r²SCAN+D3(BJ) run on Mo4S6TeSe (Cm), neutral Se-on-S antisite (site 4 of 6), 24-atom cell, from the pure elements finished: defect formation enthalpy ΔHf = 0.39 eV
SevenNet-l3i5+D3(BJ) (machine-learned potential) run on Ga3As2Sb (Cm), neutral As-on-Sb antisite, 30-atom cell, from the pure elements finished: defect formation enthalpy ΔHf = -0.46 eV
DFT (PBE) run on KNa4Cl5 (C2/m), neutral O_{i}, 30-atom supercell, elemental reference states (remark: doubtful: it relaxed to a cell whose proportions differ from the given one's by over 8%) finished: defect formation enthalpy ΔHf = 1.13 eV
DFT (PBE) run on In4GaAlSb6 (Pm), neutral Sb_{In} (site 4 of 4), 24-atom supercell, elemental reference states (remark: doubtful) finished: defect formation enthalpy ΔHf = 1.14 eV
DFT (PBEsol) run on Pt2Si3 (P63/mmc), neutral Vac_{Si} (6-fold site), supercell size: 30 atoms, chemical potential limit: Si-rich finished: defect formation enthalpy ΔHf = 1.25 eV
MACE-MPA-0 (machine-learned potential) run on CaCdBi4O12 (Pm), neutral Vac_{O} (site 6 of 8), 36-atom supercell, elemental reference states finished: defect formation enthalpy ΔHf = 0.89 eV
PBE+D3(BJ) run on Ga2NAs (P-4m2), neutral N_{i}, 32-atom supercell, elemental reference states (remark: doubtful: it includes the strain energy of another functional's geometry) finished: defect formation enthalpy ΔHf = 0.51 eV
DFT (PBE) run on TaMo2N3 (Pmm2), neutral Mo-on-Ta antisite, 24-atom cell, from the pure elements finished: defect formation enthalpy ΔHf = 1.61 eV
PBE+D3(BJ) run on MgCdZnO3 (P3m1), neutral Vac_{Cd}, 24-atom supercell, elemental reference states (remark: doubtful: it includes the strain energy of another functional's geometry) finished: defect formation enthalpy ΔHf = 3.62 eV
vdW-DF-C09 run on defect chalcopyrite cadmium indium selenide, neutral Cd_{i}, 35-atom supercell, elemental reference states finished: defect formation enthalpy ΔHf = 1.52 eV
MACE-MPA-0 (machine-learned potential) run on IrCoCuAl3 (P4mm), neutral Vac_{Cu}, 24-atom supercell, elemental reference states finished: defect formation enthalpy ΔHf = 0.47 eV
SevenNet-0 (machine-learned potential) run on ZrTaC2 (R-3m), neutral Ta vacancy, 28-atom cell, from the pure elements finished: defect formation enthalpy ΔHf = 5.33 eV
MACE-MPA-0+D3(BJ) (machine-learned potential) run on BiSbSeTe2 (Cm), neutral Bi_{i}, 30-atom supercell, elemental reference states finished: defect formation enthalpy ΔHf = 0.97 eV
r²SCAN+D3(BJ) run on Hf2S2SeTe (P3m1), neutral Li_{i}, 24-atom supercell, elemental reference states finished: defect formation enthalpy ΔHf = -1.40 eV
DFT (PBE) run on Al6N5P (P3m1), neutral Li_{i}, 36-atom supercell, elemental reference states (remark: doubtful: it includes the strain energy of another functional's geometry) finished: defect formation enthalpy ΔHf = 1.53 eV
PET-MAD-S 1.6 (machine-learned potential) run on In5AlAs6 (P1), neutral Vac_{In} (site 2 of 5), 36-atom supercell, elemental reference states finished: defect formation enthalpy ΔHf = 3.89 eV